Compound	System	Method	Remark	Effective U for charge state -1 [eV]
O vacancy near the HfO2/SiO2/Si0.75Ge0.25(001) interface (Si0.75Ge0.25 strained to Si)	0.1 Å into the amorphous SiO2 from interface 1, the upper (001) face of Si0.75Ge0.25 against SiO2, at a site bonded to 2 Si	TASK	one site in one model; the same calculation in HSE06 missed its lab check	-1.97